DFT results

We ran SevenNet-0 (machine-learned potential) on LaCo$_{12}$B$_{6}$ in R$\bar{3}$m, No. 166 and found that its elastic constant C44 is 79.36 GPa, its Poisson's ratio (Hill average) is 0.325, its longitudinal speed of sound in a polycrystal is 6.222 km/s, its transverse speed of sound in a polycrystal is 3.168 km/s and its elastic Debye temperature is 488.3 K. When AlPGeS in P3m1, No. 156 is calculated with PET-OMAD-S+D3(BJ) (machine-learned potential), the elastic constant C44 is 24.91 GPa and the Poisson's ratio (Hill average) is 0.225. When TaV2Nb2Si10 in I4/mmm is calculated with MACE-MPA-0 (machine-learned potential), the elastic constant C44 is 137.3 GPa, the Poisson's ratio (Hill average) is 0.268, the longitudinal speed of sound in a polycrystal is 7.563 km/s, the transverse speed of sound in a polycrystal is 4.255 km/s and the elastic Debye temperature is 587.4 K. When GaB$_{2}$NP$_{2}$ in P3m1, No. 156 is calculated with SevenNet-0 (machine-learned potential), the elastic constant C44 is 31.66 GPa, the Poisson's ratio (Hill average) is 0.344, the Vickers hardness (empirical estimate) is 6.381 GPa, the longitudinal speed of sound in a polycrystal is 6.805 km/s, the transverse speed of sound in a polycrystal is 3.316 km/s and the elastic Debye temperature is 483.8 K. When Fe$_{3}$Rh$_{2}$ in P4/mmm, No. 123 is calculated with MACE-MPA-0 (machine-learned potential), the elastic constant C44 is 116.7 GPa, the Poisson's ratio (Hill average) is 0.335, the longitudinal speed of sound in a polycrystal is 5.659 km/s, the transverse speed of sound in a polycrystal is 2.819 km/s and the elastic Debye temperature is 397.0 K. When Sn$_{4}$STe$_{3}$ in R3m, No. 160 is calculated with PBEsol, the elastic constant C44 is 38.69 GPa, the Poisson's ratio (Hill average) is 0.266, the longitudinal speed of sound in a polycrystal is 3.320 km/s, the transverse speed of sound in a polycrystal is 1.874 km/s and the elastic Debye temperature is 199.6 K. When BeRuSi in I4mm is calculated with PBEsol, the elastic constant C44 is 198.4 GPa, the Poisson's ratio (Hill average) is 0.195, the longitudinal speed of sound in a polycrystal is 8.175 km/s, the transverse speed of sound in a polycrystal is 5.034 km/s and the elastic Debye temperature is 742.4 K. When VZrCN in R3m is calculated with PET-OMAD-S (machine-learned potential), the elastic constant C44 is 178.3 GPa, the Poisson's ratio (Hill average) is 0.245, the longitudinal speed of sound in a polycrystal is 8.261 km/s, the transverse speed of sound in a polycrystal is 4.803 km/s and the elastic Debye temperature is 727.9 K. When Ti$_{4}$InSiN$_{2}$ in P$\bar{6}$m2, No. 187 is calculated with PET-MAD-S 1.6 (machine-learned potential), the elastic constant C44 is 122.1 GPa, the Poisson's ratio (Hill average) is 0.225, the longitudinal speed of sound in a polycrystal is 7.052 km/s, the transverse speed of sound in a polycrystal is 4.203 km/s and the elastic Debye temperature is 583.5 K. We ran MEAM (force field) on MnFe2Co in I4/mmm and found that its elastic constant C44 is 94.31 GPa, its Poisson's ratio (Hill average) is 0.352, its longitudinal speed of sound in a polycrystal is 5.730 km/s, its transverse speed of sound in a polycrystal is 2.737 km/s and its elastic Debye temperature is 403.9 K. When Ta$_{2}$Ir$_{5}$RuGe$_{4}$ in I4/mmm, No. 139 is calculated with MACE-MPA-0 (machine-learned potential), the elastic constant C44 is 62.07 GPa, the Poisson's ratio (Hill average) is 0.380, the longitudinal speed of sound in a polycrystal is 4.776 km/s, the transverse speed of sound in a polycrystal is 2.100 km/s and the elastic Debye temperature is 287.5 K. We ran MACE-MPA-0 (machine-learned potential) on Mg2PbS3 in P-3m1 and found that its elastic constant C44 is 41.63 GPa, its Poisson's ratio (Hill average) is 0.264, its longitudinal speed of sound in a polycrystal is 4.910 km/s, its transverse speed of sound in a polycrystal is 2.782 km/s and its elastic Debye temperature is 334.8 K. We ran MACE-MPA-0 (machine-learned potential) on Cd$_{2}$SiO$_{4}$ in I4/mmm, No. 139 (on the lattice of Ca2SiO4) and found that its elastic constant C44 is 71.55 GPa, its Poisson's ratio (Hill average) is 0.314, its longitudinal speed of sound in a polycrystal is 6.060 km/s, its transverse speed of sound in a polycrystal is 3.155 km/s and its elastic Debye temperature is 473.7 K. We ran Stillinger-Weber (force field) on Zn$_{5}$SeTe$_{4}$ in I$\bar{4}$m2, No. 119 and found that its elastic constant C44 is 27.58 GPa, its Poisson's ratio (Hill average) is 0.324, its longitudinal speed of sound in a polycrystal is 4.034 km/s, its transverse speed of sound in a polycrystal is 2.059 km/s and its elastic Debye temperature is 228.4 K. We ran PET-OMat-S (machine-learned potential) on Na$_{3}$LaCl$_{6}$ in R3, No. 146 and found that its elastic constant C44 is 8.16 GPa, its Poisson's ratio (Hill average) is 0.326, its longitudinal speed of sound in a polycrystal is 3.446 km/s, its transverse speed of sound in a polycrystal is 1.752 km/s and its elastic Debye temperature is 191.3 K. We ran r²SCAN on LiNbRhTl in F$\bar{4}$3m, No. 216 and found that its elastic constant C44 is 74.73 GPa, its Poisson's ratio (Hill average) is 0.332, its longitudinal speed of sound in a polycrystal is 4.579 km/s, its transverse speed of sound in a polycrystal is 2.297 km/s and its elastic Debye temperature is 304.0 K. We ran vdW-DF3-opt2 on SrCd$_{2}$N$_{2}$ in P$\bar{3}$m1, No. 164 and found that its elastic constant C44 is 58.07 GPa, its Poisson's ratio (Hill average) is 0.270, its longitudinal speed of sound in a polycrystal is 4.872 km/s, its transverse speed of sound in a polycrystal is 2.736 km/s and its elastic Debye temperature is 355.6 K. When intermetallic CrFePt6 in P4/mmm, no. 123 is calculated with PET-OMat-S (machine-learned potential), the elastic constant C44 is 109.3 GPa, the Poisson's ratio (Hill average) is 0.297, the longitudinal speed of sound in a polycrystal is 4.005 km/s, the transverse speed of sound in a polycrystal is 2.153 km/s and the elastic Debye temperature is 290.9 K. When BaCdBiF in P4/nmm, No. 129 is calculated with SevenNet-l3i5 (machine-learned potential), the elastic constant C44 is 8.80 GPa, the Poisson's ratio (Hill average) is 0.400, the longitudinal speed of sound in a polycrystal is 2.998 km/s, the transverse speed of sound in a polycrystal is 1.224 km/s and the elastic Debye temperature is 136.2 K. We ran SevenNet-l3i5 (machine-learned potential) on HfTi$_{2}$W$_{2}$N$_{5}$ in R3m, No. 160 (remark: doubtful: it relaxed to a cell whose proportions differ from the given one's by over 8%) and found that its elastic constant C44 is 24.23 GPa, its Poisson's ratio (Hill average) is 0.452, its longitudinal speed of sound in a polycrystal is 5.162 km/s, its transverse speed of sound in a polycrystal is 1.530 km/s and its elastic Debye temperature is 237.9 K. We ran PET-OMat-S (machine-learned potential) on CuAl3In2Se8 in P-4 and found that its elastic constant C44 is 25.66 GPa, its Poisson's ratio (Hill average) is 0.250, its longitudinal speed of sound in a polycrystal is 3.612 km/s, its transverse speed of sound in a polycrystal is 2.086 km/s and its elastic Debye temperature is 231.6 K. We ran PET-OMat-S (machine-learned potential) on MgLaNi$_{2}$Bi$_{2}$ in P$\bar{3}$m1, No. 164 and found that its elastic constant C44 is 21.25 GPa, its Poisson's ratio (Hill average) is 0.342, its longitudinal speed of sound in a polycrystal is 3.455 km/s, its transverse speed of sound in a polycrystal is 1.692 km/s and its elastic Debye temperature is 202.4 K. We ran PET-OMAD-S (machine-learned potential) on YGaGe in P63/mmc and found that its elastic constant C44 is 45.51 GPa, its Poisson's ratio (Hill average) is 0.347, its longitudinal speed of sound in a polycrystal is 4.151 km/s, its transverse speed of sound in a polycrystal is 2.010 km/s and its elastic Debye temperature is 246.8 K. When Ta5Fe4Cu in P4/mmm is calculated with PET-OMat-S (machine-learned potential), the elastic constant C44 is 60.89 GPa, the Poisson's ratio (Hill average) is 0.375, the longitudinal speed of sound in a polycrystal is 4.411 km/s, the transverse speed of sound in a polycrystal is 1.975 km/s and the elastic Debye temperature is 272.0 K.